At the r²SCAN level, CoBi2O6 (P-31m) (+2.4% uniaxial strain along [0001]) shows a theoretical density of 8.304 g/cc. According to r2SCAN0, chalcostibite CuSbS2 (Pnma) (-1% biaxial strain in the (001) plane) has a computed E_g of 2.49 eV. Measurements on unstrained CuSbS2 (Pnma) find a band gap of 1.5 eV (approximate). According to HSE06, MnCd3O4 (manganese cadmium oxide) (Pmmm) (on the lattice of MgCd3O4) (remark: doubtful) has a computed E_g of 0.22 eV. At the WC level, BaY (P63/mmc) shows a mean density of states in a window of roughly ±0.2 eV centred on E_F of 1.501 states/eV per atom. According to PBEsol, the Zr-Au-Cu compound Zr2AuCu (Pmm2) has a lowest zone-center optical phonon frequency (negative if imaginary) of 69.90 cm⁻¹. According to PET-OMAD-S (machine-learned potential), LaSc2In2N5 (lanthanum scandium indium nitride) (C2/m) has a bulk modulus K of 146 GPa. At the GFN1-xTB (tight binding) level, cubic Ti2MgO4 (+1% biaxial strain in the (110) plane) (remark: without LO-TO splitting) shows a highest optical phonon frequency at Γ of 543 cm⁻¹. According to r²SCAN, MgPt2Zn2Ga2 (R-3m) has a phonon-limited in-plane resistivity ρ_ab at 300 K of 6.274 μΩ-cm, a c-axis ρ_e-ph at 300 K of 34.44 μΩ-cm, a λ_e-ph of 0.358 and an electron mean free path at 300 K of 14.95 nm.